{"compound": "Ca3Te2", "space_group": "R-3m", "method": "r2SCAN+rVV10", "elastic constant (C11) [GPa]": 54.8, "elastic constant (C12) [GPa]": 15.9, "elastic constant (C13) [GPa]": 18.2, "elastic constant (C33) [GPa]": 64.9, "elastic constant (C44) [GPa]": 13.6, "elastic constant (C14) [GPa]": -6.6}